[r2SCAN] Σ3(111) grain boundary in Mo with S for its roomy atom and C for its tight atom: excess volume = 1.15 angstrom, RA product = 1.645 fΩ m²
[r2SCAN (our DFT code, unrelaxed, k points: 4)] Ga for Si in plane 4 (site 4, with 4 Si as neighbours) at a contact of amorphous Ti0.50Si0.50 on Si, sample 9: segregation energy ΔE_seg vs. bulk = -0.92 eV, electron barrier height shift = 0.542 eV
[r2SCAN] Ir Σ3(112) GB + N (interstitial, site 1): excess volume = 0.509 angstrom, RA product = 0.543 fΩ m²
[the mean of r2SCAN and BEEF-vdW] oxygen adlayer on an Ag(111) slab strained by +1%: O adsorption energy at 1/4 ML coverage = -0.40 eV, E_ads(O) from 1/4 to 1/2 ML = 0.54 eV, O adsorption energy (θ = 1/2 → 1 ML) = 1.56 eV, work-function change Δφ at 1/4 monolayer = 1.17 eV, perpendicular stretch frequency ν_⊥ of O adatoms at 1/4 ML = 355 cm-1, energy of interchanging the first and second layers of the O-covered surface = 0.00 eV/atom
[HSE06 + SOC] Sb for Si in the film (site 22, with 7 Ti, 1 Ge and 1 Si as neighbours) at a contact of amorphous Ti0.50(Si,Ge)0.50 on Si0.5Ge0.5, wide sample 4: segregation energy ΔE_seg vs. bulk = -0.93 eV, electron barrier height shift = -0.015 eV
[HSE06 (CP2K, on relaxed structures, arrangements: 3)] carbon moving from the NH-substituted O site past Si⁴⁺ to O at the interface between Si(001) and SiO2 (model A, Si–O–Si angles of 148° and 148° around site 28): total-energy change for the migration step = 0.890 eV
[HSE06 (VASP)] O2 on Nb(110), with oxygen at 3/4 ML: ΔE‡(O2 dissociation) = 0.03 eV, O2 dissociative chemisorption energy = -7.14 eV, surface work function (WF) before interaction with the incident O2 = 5.45 eV
[r2SCAN] Ir Σ5(310) GB with two C interstitials (sites 1 and 2): excess volume = 0.694 angstrom, RA product = 1.058 fΩ m²
[the mean of r2SCAN and BEEF-vdW] O adlayer on a monolayer Sc film on the Hf(0001) substrate: O adsorption energy at 1/4 ML coverage = -6.09 eV, E_ads(O) from 1/4 to 1/2 ML = -6.07 eV, O adsorption energy (θ = 1/2 → 1 ML) = -6.27 eV, perpendicular stretch frequency ν_⊥ of O adatoms at 1/4 ML = 318 cm-1, energy of interchanging the first and second layers of the O-covered surface = 0.43 eV/atom
[r2SCAN] Ru grain boundary on (10-13) with interstitial hole 1 occupied by P: mean segregation energy ΔE_seg per point defect = -0.66 eV, excess volume = 0.438 angstrom
[kinetic Monte Carlo on r2SCAN (VASP)] oxygen on a monolayer of Rh on Ir(111), after 7 L of O2 at 600 K: O coverage = 0.16 ML
[HSE06 (CP2K, on relaxed structures, arrangements: 3, mesh: 1, spin orbit: False)] gallium migrating across site 19 along the 150° Si²⁺-O-Si²⁺ bridge in thick Si(001)/SiO2 interface model E: formation energy referenced to the atom in crystalline Si = 2.84 eV
[the mean of r2SCAN and BEEF-vdW] O adlayer on a monolayer Tc film on the Os(0001) substrate: O adsorption energy at 1/4 ML coverage = -3.73 eV, E_ads(O) from 1/4 to 1/2 ML = -3.36 eV, O adsorption energy (θ = 1/2 → 1 ML) = -2.98 eV, work-function change Δφ at 1/4 monolayer = 0.08 eV, perpendicular stretch frequency ν_⊥ of O adatoms at 1/4 ML = 512 cm-1, energy of interchanging the first and second layers of the O-covered surface = 0.41 eV/atom
[PET-MAD (a learned potential, grain ang: 15, relaxed ang: 10)] Cu Σ11(113) grain boundary with C at interstitial site 1, C substituted at the loose site and S substituted at the tight site in a 3-fold supercell: mean segregation energy ΔE_seg per point defect = -0.61 eV, excess volume = 1.07 angstrom
[r2SCAN] S replacing Si in atomic layer 4 of the interface between amorphous Ti0.50(Si,Ge)0.50 and Si0.5Ge0.5 (site 3, coordinated to 2 Ge and 2 Si, wide sample 3): volume increase due to the dopant = 2.56 Å^3, residual ΔE after dopant removal = 0.0011 eV, magnitude of the residual volume change after removing the dopant = 0.27 Å^3
[r2SCAN (VASP)] O2/Mo(110) with 3/8 ML coadsorbed oxygen (distant from the pair): ΔE‡(O2 dissociation) = 0.00 eV, O2 dissociative chemisorption energy = -7.24 eV, surface work function (WF) before interaction with the incident O2 = 5.08 eV